compound, space group, theory, result
Sr₂Mg(OH)₆, "P2₁/c, monoclinic", r2SCAN, minimum O–H interatomic distance 0.96 Å; minimum Mg–O interatomic distance 2.04 Å; minimum Sr–O interatomic distance 2.52 Å
Rb2TlAlO4, I-4, r2SCAN, ΔHf -1.89 eV per atom
ScVO₄ (scandium vanadate), "C2/m, monoclinic", r2SCAN shifted to the HSE06 gap, principal refractive index at 589 nm (axis inclined 21° to c) 2.15; principal refractive index at 589 nm (37° from a) 2.31; refractive index along the b axis at 589 nm 2.36
Tl2BiSbTe4, P2/m, r2SCAN+rVV10, mean atoms-in-molecules (AIM) charge on Tl 0.44 e; mean atoms-in-molecules (AIM) charge on Bi 0.81 e; mean atoms-in-molecules (AIM) charge on Sb 0.66 e; mean atoms-in-molecules (AIM) charge on Te -0.59 e